amorphous phase of In-Ga-Zn-O with 1:1:2 cation stoichiometry, Zn atom (bonded to 5 O; 2.92 Å from the defect) at interstitial H (charge +1; as a hydroxyl; nearest metals Zn at 2.4 Å, In at 2.6 Å, In at 2.7 Å, Zn at 2.9 Å and Zn at 3.0 Å)
functional: HSE06 on r2SCAN geometries
remark: such values missed their lab check; a learned potential made the glass; the sign means little, as η is near 1
C_Q(⁶⁷Zn): -17.9 MHz

hafnon (HfSiO4), complex of a substitutional B impurity at the Si site and a Si-on-Hf antisite, charge 0, spin 1/2, about C1 symmetry, nucleus: Hf with 8 O at 2.00 to 2.49 Å, 2.49 Å from the atom with the most spin
functional: PBEsol on HSE06 geometries
remark: a lower, rearranged state exists; the isotropic part lacks core polarization
A_iso(¹⁷⁷Hf): -11.5 MHz
¹⁷⁷Hf anisotropic hyperfine parameter b (A∥ = a + 2b): -0.42 MHz

wurtzite AlN, complex of a substitutional B impurity at the Al site and a substitutional Ca impurity at the Al site, charge +1, spin 1, about C1 symmetry, nucleus: N with 3 Al at 1.90 to 1.92 Å and 1 Ca at 2.25 Å, 3.15 Å from the atom with the most spin
functional: DD-PBE0 on HSE06 geometries
isotropic ¹⁴N hfcc: 10.7 MHz
nitrogen-14 anisotropic hyperfine parameter (A∥ − a)/2: 17.6 MHz
¹⁴N nuclear quadrupole coupling constant: 5.16 MHz
net unpaired spin inside the atomic Voronoi polyhedron: 0.741 electrons

bare AlAs(110) surface, reaction Bi (adatom) + As (top layer) → Bi (top layer) + As (adatom) (incorporation of an adatom), slab model with a 1.36 nm² lateral cell
functional: r2SCAN+rVV10
average Bi-surface bond length for an adsorbed Bi atom: 3.08 Å
mean length of the bonds between bismuth in the uppermost layer and neighbouring host atoms: 2.96 Å

SiC (space group F-43m), interstitial Li at the Si core of the 90° Shockley partial, Burgers vector 1/6⟨112⟩, line along ⟨110⟩, glide plane (111), core structure: glide set, with the double-period reconstruction, one defect per 12.3 Å of line
functional: HSE06 on r2SCAN geometries
remark: the same calculation in r2SCAN missed its lab check in Si
dislocation binding energy for a Fermi level 0.64 eV above the valence band maximum, positive if attractive: 0.48 eV
dislocation binding energy for a Fermi level 2.23 eV above the valence band maximum, positive if attractive: 0.48 eV

clean monoclinic HfO2(-111) slab, C atom (in C9H21O3Ti; bonded to 3 H and C; one of 6 alike) of the adsorbed product of the step Ti(OiPr)4 → Ti(OiPr)3* + OiPr*, areal coverage of 0.76 per square nanometer
functional: PBEsol ΔSCF on r2SCAN+rVV10 geometries
remark: its lab check passed, but had no case like this; the product may have lower forms
C 1s BE (vs. E_vac of the adsorbate-free surface, one-point calibration to experiment): 290.17 eV

cubic Y2O3 (space group Ia-3), complex of a substitutional Ge impurity at the Y site and a substitutional Hf impurity at the Y site, energetically preferred configuration in each charge state
functional: DD-r2SCAN
remark: not checked against measurements
algebraically smallest eigenvalue of Pij, the elastic dipole tensor, in the -2 charge state with EF at the valence-band edge (positive if the crystal expands): -3.3 eV
intermediate principal component of the defect elastic dipole in charge state -2, Fermi energy at the valence-band maximum, positive for a defect that expands the host: 7.1 eV
P1 in the -2 charge state for EF = Ev (elastic dipole principal values ordered P1 ≥ P2 ≥ P3, positive for dilatation of the crystal): 8.2 eV

theta-Al2O3, complex of an Al vacancy and a H interstitial defect, charge -1, spin 1/2, on the Al site with 4 O at a mean 1.77 Å, about Cs symmetry, nucleus: Al with 4 O at 1.75 to 1.80 Å, 4.32 Å from the atom with the most spin, mean of 2 alike
functional: DD-PBE0 on HSE06 geometries
remark: the isotropic part lacks core polarization
isotropic hyperfine parameter a for ²⁷Al: 0.58 MHz
²⁷Al dipolar hyperfine coupling b (A∥ = a_iso + 2b): 0.32 MHz